compound & symmetry & method & highest zone-center phonon frequency of the computed cell [cm^-1] \\
\hline
InAl3P2Sb2 & #8 & HSE06 & 394.7 \\